Calculated properties

When K on Mo's site in Mo3Si in Pm-3n (rich limits set by the pure elements or spontaneous vacancies, ignoring other compounds) is calculated with RPBE on r2SCAN geometries (remark: not checked against measurements), the K impurity formation energy in the Mo-rich limit, referenced to bulk K is 6.68 eV and the K impurity formation energy in the Si-rich limit, referenced to bulk K is 6.27 eV.
When an excess Mn atom in non-crystalline Si3N4 (q = 0, average of the lowest-energy sites of the cells) is calculated with r2SCAN (remark: not checked against measurements; a learned potential made the glass; the guest binds to a flaw of the glass in some cells), the heat of solution relative to bulk Mn is 0.08 eV and the insertion energy relative to an isolated Mn atom is -3.14 eV.
We ran r2SCAN on O in an interstitial position (O_i) in RuTi in Pm-3m, no. 221 (lowest-energy site, O coordinated by 2 Ru and 4 Ti, O from H2O with H2 as by-product) (remark: not checked against measurements) and found that its E_sol (no ZPE) is 0.92 eV and its solution energy E_sol including zero-point energy is 0.70 eV.
We ran r2SCAN+rVV10 on rescaled r2SCAN geometries on Cl in an interstitial position (Cl_i) in NbC in Fm-3m, no. 225 (ground-state site, Cl source: HCl, by-product: H2) (remark: not checked against measurements; the defect's cell may have distorted, which slightly raises its energy; the small cell strains the interstitial, raising its energy) and found that its E_sol (no ZPE) is 7.49 eV and its ZPE-corrected solution energy (ZPE from r2SCAN) is 7.50 eV.
When a Si atom occupying an Os lattice site (SiOs) in OsAl in Pm-3m, no. 221 is calculated with RPBE on r2SCAN geometries (remark: not checked against measurements), the defect formation energy of dissolved Si, chemical potentials fixed by bulk Si and bulk Os is 0.70 eV.
We ran PBEsol on r2SCAN geometries on V on Ti's site in TiSi in Pnma (rich limits set by the pure elements or spontaneous vacancies, ignoring other compounds) (remark: not checked against measurements) and found that its V impurity formation energy in the Ti-rich limit, referenced to bulk V is 0.85 eV and its V impurity formation energy in the Si-rich limit, referenced to bulk V is -0.86 eV.
We ran HSE06 on r2SCAN geometries on titanium interstitial in methylated silica glass (SiCOH) with two methyls per three silicon atoms (q = 0, average of the lowest-energy sites of the cells) (remark: not checked against measurements; the glass is a bond-switching model) and found that its insertion energy relative to an isolated Ti atom is -2.11 eV.
We ran PBEsol on r2SCAN geometries on a Be atom occupying a N lattice site (BeN) in MoN in Pnma, no. 62 (rich limits from the elemental reference phases or the onset of spontaneous vacancy formation, neglecting secondary compound phases) (remark: not checked against measurements; the perfect host can distort, which makes this less sure) and found that its Be impurity formation energy in the Mo-rich limit, referenced to bulk Be is 1.72 eV and its Be impurity formation energy in the N-rich limit, referenced to bulk Be is 2.79 eV.
When an excess Mo atom in non-crystalline Hf2Si2O5N2 (charge state +4, E_F at midgap, averaged over the lowest-energy site of each cell) is calculated with PBEsol on r2SCAN geometries (remark: not checked against measurements; a learned potential made the glass), the heat of solution relative to bulk Mo is 3.54 eV and the insertion energy relative to an isolated Mo atom is -3.57 eV.
We ran r2SCAN+rVV10 on one triplet O2 molecule in SiN:H (Si-rich, amorphous, H content 13 at.%, model Si52N56H16) (lowest-energy site in one cell, centered 2.57 Å from the nearest atom of the pristine glass, shortest contact O–H 2.53 Å) (remark: not checked against measurements; the glass is a bond-switching model; the search can miss sites where the gas takes an electron or reacts) and found that its E_sol (vs. free gas, < 0 if bound) is -0.29 eV and its zero-point energy (ZPE) contribution to the energy of solution is 0.03 eV.
We ran RPBE on rescaled r2SCAN geometries on Br in an interstitial position (Br_i) in ZrN in Fm-3m, no. 225 (ground-state configuration, Br kicks out N and occupies its site, 4 N + 6 Zr neighbours, host N off lattice sites, Br supplied by HBr with H2 evolved) (remark: not checked against measurements; the small cell strains the interstitial, raising its energy) and found that its E_sol (no ZPE) is 9.45 eV and its ZPE-corrected solution energy (ZPE from r2SCAN) is 9.48 eV.
When an excess Ti atom in non-crystalline SiO2 (charge state +2, E_F at midgap, averaged over the lowest-energy site of each cell) is calculated with HSE06 on r2SCAN geometries (remark: not checked against measurements; a learned potential made the glass), the insertion energy relative to an isolated Ti atom is -3.57 eV.